Within DFT-r2SCAN, Sr5O(PO4)3 (P63/m) is found to have a bulk elastic modulus of 82 GPa.